Simulation summary

LuScTaNbO8 in No. 3
functional: r2SCAN meta-GGA
ΔH_mix relative to LuScTa2O8 (P2) and LuScNb2O8 (P2): -0.584 meV atom⁻¹